First-principles data

formula, system, functional, remark, result
bare Ru(0001), "reaction [C5H14NSi]* + Ru(acac)3 → acac* + [C5H14NSi]Ru(acac)2* (Ru(acac)3 = tris(acetylacetonato)ruthenium) at a full inhibitor layer of (dimethylamino)trimethylsilane (bound by SiMe3(NMe2) → SiC5H14N* + ½ H2; 1.9 per nm²), 1.57 nm² cell, gas at 10 Pa", transition-state theory on optB88-vdW//r2SCAN+rVV10, "not checked against measurements; from a constrained structure, not a true saddle; the final products' energy is unknown; with estimated vibrations", "log10(net TOF / s⁻¹) at 150 °C, without competing reactions -36.9; log10(net TOF / s⁻¹) at 250 °C, without competing reactions -31.2; log10(net TOF / s⁻¹) at 350 °C, without competing reactions -27.4"
a-HfO2 with a surface OH coverage of 6.7 per nm², "trichloro(cyclopentadienyl)hafnium adsorbed on a full inhibitor layer of butanethiol (bound by BuSH + OH* → C4H9S* + H2O; 3.3 per nm²), 1.19 nm² of surface per supercell", transition-state theory on r2SCAN+rVV10, not checked against measurements; one patch of a glass that a learned potential made; with estimated vibrations, "Arrhenius activation energy of molecular desorption at 250 °C 1.34 eV; lg(A/s⁻¹) for desorption of the undissociated molecule, T = 250 °C 18.9; base-10 logarithm of the rate constant for desorption of the intact molecule in s⁻¹ at 150 °C 3.0; base-10 logarithm of the rate constant for desorption of the intact molecule in s⁻¹ at 250 °C 6.0; base-10 logarithm of the rate constant for desorption of the intact molecule in s⁻¹ at 350 °C 8.1"
bare Cu(111), "reaction SiH3(NSi2H6) → SiH2(NSi2H6)* + H* at a full inhibitor layer of butanethiol (bound by BuSH → C4H9S* + ½ H2; 6.1 per nm²), less one molecule per cell,, 1.48 nm² cell", rev-vdW-DF2//r2SCAN+rVV10, not checked against measurements, energy of the adsorbed products relative to the separated reactants 0.34 eV
"bare TaN(100) (cubic, distorted)", "reaction Hf(OiPr)4 → C12H27HfO4* + H* (by C-H scission, with the H going to the surface's N; Hf(OiPr)4 = tetraisopropoxohafnium), 1.54 nm² supercell, gas pressure 10 Pa", transition-state theory on optB88-vdW//r2SCAN+rVV10, "r2SCAN+rVV10 missed its lab check on sticking probabilities; a structure isn't fully relaxed; its electronic state is in doubt; the ideal slab's distortion is peculiar to this cell; the product can fall back, so it assumes a further step that takes 1 s; with estimated vibrations", "log10(net TOF / s⁻¹) at 150 °C, without competing reactions -10.7; log10(net TOF / s⁻¹) at 250 °C, without competing reactions -8.8; log10(net TOF / s⁻¹) at 350 °C, without competing reactions -7.5; log10(net TOF / s⁻¹) at 450 °C, without competing reactions -6.6"
(101)-oriented α-cristobalite SiO2 capped with 4.9 Cl atoms per nm² of surface, "reaction MoCl5 → MoCl4* + Cl* (opening one of the surface's Si-O bonds), 1.63 nm² of surface per supercell", optB88-vdW//r2SCAN+rVV10, not checked against measurements, energy of the adsorbed products relative to the separated reactants 1.35 eV
pristine NiAl(110), "reaction Hf(NMe2)4 → C8H23HfN4* + H* (by C-H scission; Hf(NMe2)4 = tetrakis(dimethylamido)hafnium) at a full inhibitor layer of butanethiol (bound by BuSH → C4H9S* + ½ H2; 6.5 per nm²), less one molecule per cell,, 0.92 nm² of surface per supercell", r2SCAN+rVV10, "not checked against measurements; a lower path may exist; a surface atom is drawn up, over an unknown barrier; from a constrained structure, not a true saddle; the reference layer relaxed to a lower form", "transition-state energy relative to the separated reactants 3.95 eV; reaction barrier from the adsorbed state 4.80 eV; shift of the transition-state energy by the inhibitor, inhibited less uninhibited surface, each at its best site 5.44 eV"
hydroxylated rutile-type SnO2(110) with 4.7 μ1-OH and 4.7 μ2-OH per nm², "reaction O-H* + HfCl4 → O-HfCl3* + HCl, 1.29 nm² supercell, gas pressure 10 Pa", transition-state theory on optB88-vdW//r2SCAN+rVV10, r2SCAN+rVV10 missed its lab check on sticking probabilities; sensitive to the slab's thickness, Arrhenius activation energy for reaction from the adsorbed state (250 °C) 0.71 eV; decadic logarithm of the rate coefficient in s⁻¹ for reaction out of the adsorbed state at 250 °C 5.1; common logarithm of the rate coefficient for the reverse process (per second) at 250 °C 9.8; log10 γ (γ = reaction probability per collision) at 250 °C 0.0
bare W(110), "reaction C2H5S* + H2O → C2H6S + OH* at a full inhibitor layer of diethyl sulfide (bound by Et2S → C2H5S* + C2H5*; 2.7 per nm²), 1.48 nm² cell", RPBE//r2SCAN+rVV10, r2SCAN+rVV10 missed its lab check on layers' densities and losses; the reference surface relaxed to a lower form, "reaction barrier from the adsorbed state 0.92 eV; transition-state energy relative to the separated reactants 1.09 eV; energy of the adsorbed products relative to the separated reactants 0.83 eV; E(separated products) − E(separated reactants) 1.06 eV; reaction energy between isolated reactants and isolated products, surface annealed 0.68 eV; energy of desorption of the volatile product 0.22 eV"
bare TiN(100), "tricarbonyl(trimethylenemethane)ruthenium adsorbed on a full inhibitor layer of 2,2,6,6-tetramethyl-3,5-heptanedione (enol) (bound by Hthd → C11H19O2* + ½ H2; 1.7 per nm²), 1.78 nm² cell", r2SCAN+rVV10, not checked against measurements, molecular ΔE_ads (negative for binding) -0.51 eV
(0001) surface of β-Si3N4 with 6.0 OH and 6.0 NH groups per square nanometre, "reaction O-H* + MoCl5 → O-MoCl4* + HCl at a full inhibitor layer of bis(dimethylamino)dimethylsilane (bound by SiMe2(NMe2)2 + H* → SiC4H12N* + C2H7N; 2.0 per nm²), 1.50 nm² supercell, gas pressure 10 Pa", transition-state theory on HSE06-D3(BJ)//r2SCAN+rVV10, not checked against measurements; the slab has a lower form; with estimated vibrations, Arrhenius activation energy for reaction from the adsorbed state (400 °C) 2.04 eV; decadic logarithm of the rate coefficient in s⁻¹ for reaction out of the adsorbed state at 400 °C -3.1; log10 γ (γ = reaction probability per collision) at 400 °C -16.3
"pair of bare Pt(111) and, as its reference, amorphous SiO2 with 4.1 OH/nm²", "initial uptake of MoOCl4 with no inhibitor, partial pressure of the precursor: 10 Pa", transition-state theory on rev-vdW-DF2//r2SCAN+rVV10 (no better than guessing on published processes), "this method missed its lab check on sticking probabilities; first steps on ideal surfaces, not a film's selectivity; one patch of a glass that a learned potential made; the slab has a lower form; this approach missed its lab check on selectivity; uptake on Pt(111) may be too high", log10[uptake rate on Pt(111) / uptake rate on SiO2] at 250 °C 2.3
a-Ta2O5 with a surface OH coverage of 4.7 per nm², "inhibitor layer of (dimethylamino)trimethylsilane (bound by SiMe3(NMe2) + H* → SiC3H9* + C2H7N), 1.27 nm² of surface per supercell", rev-vdW-DF2//r2SCAN+rVV10, r2SCAN+rVV10 missed its lab check on layers' densities and losses; one patch of a glass that a learned potential made; the slab has a lower form, "coverage at saturation, defined by site exhaustion or by further molecules gaining over 0.7 eV less than the first 3.1 molecules per nm²"
Si0.5Ge0.5(100)-2×1 surface with one hydrogen atom bonded to each end of every dimer, "bis(ethylcyclopentadienyl)ruthenium adsorbed, 1.22 nm² of surface per supercell", r2SCAN+rVV10, one random arrangement of the alloy, minimum distance between hydrogen atoms of the molecule and surface hydrogen atoms 2.23 angstrom
"Si(100)-(2×1), with one NH2 and one H on each dimer, and every NH2 on the same side of the row", "reaction Si-H* + HfCl4 → Si-HfCl3* + HCl, 1.18 nm² cell", r2SCAN+rVV10, this method missed its lab check on barriers, reaction barrier from the adsorbed state 2.34 eV; transition-state energy relative to the separated reactants 0.51 eV
bare Mo(110), "tricarbonyl(cycloheptatriene)molybdenum adsorbed on a full inhibitor layer of acetic acid (bound by AcOH → C2H3O* + O* + ½ H2; 3.9 per nm²), 1.54 nm² cell, gas at 10 Pa", transition-state theory on rev-vdW-DF2//r2SCAN+rVV10, not checked against measurements; with estimated vibrations, "log10 of the equilibrium fractional coverage by the intact molecule at 250 °C, ignoring reactions -8.5"